DFT results

With r2SCAN on HSE06 geometries, we obtain for a C–Al defect pair (CSi–AlSi) in quartz (SiO2) (No. 154) (charge +1, spin 1, about C1 symmetry, nucleus: O with 1 Si at 1.66 Å, with the most spin) (remark: in a test radical the isotropic part was over 25% off the all-electron value) an isotropic ¹⁷O hyperfine coupling a of -46.5 MHz and an axial ¹⁷O hyperfine coupling b (A∥ = a + 2b) of -66.1 MHz. With PBEsol on HSE06 geometries, we obtain for interstitial O in HfO2 (Pca21) (charge +1, spin 1/2, about C1 symmetry, nucleus: O with 1 O at 1.32 Å and 2 Hf at 2.14 to 2.19 Å, part of the defect and with the most spin) (remark: this charge is never the stable one; the electron may be partly the host's own) an isotropic ¹⁷O hyperfine coupling a of -18.5 MHz, an axial ¹⁷O hyperfine coupling b (A∥ = a + 2b) of -69.9 MHz and a net spin on the atom (in its Voronoi cell) of 0.394 electrons.